Simulation summary

Task: estimate the PBEsol ΔSCF on HSE06 geometries result for a Si atom (bonded to 4 O at 1.61 to 1.66 Å; 3.1 Å from the defect's centre; 2.0 Å into the amorphous SiO2 from the interface) at a Si dangling bond (backed by three C) (charge -1; 0.2 Å into the 4H-SiC from the interface) in a stack of SiO2 on (1-100)-oriented SiC (4H polytype) (remark: atoms' shifts narrowly missed their lab check; one small model of the interface; the frozen core made Si's shifts 12% too large in test molecules; includes this model's interface dipole).
Answer: Si 2p core-level shift relative to the mean binding energy inside defect-free 4H-SiC 1.09 eV, initial-state term of the Si 2p XPS chemical shift, measured from the mean peak position within the 4H-SiC of the defect-free model 0.22 eV and Si 2p final-state shift with respect to the mean line in the interior of pristine 4H-SiC 0.87 eV